Calculated properties

At the DFT-r2SCAN level, Nb<sub>Mo</sub> in MoCu [P4/mmm, tetragonal] (on 1 of 16 sublattice sites) shows a lattice constant a of 2.567 Å, a lattice constant c of 4.136 Å, a mean distance from the doped site to its 12 nearest neighbours of 2.711 Å and a change in volume per atom of 0.532 %.
According to DFT-r2SCAN, Y<sub>In</sub> in D022 Pd<sub>3</sub>In (12.5% Y doping) has a lattice constant a of 4.122 Å, a lattice constant c of 7.604 Å, a mean distance from the doped site to its 12 nearest neighbours of 2.867 Å and a change in volume per atom of 1.050 %.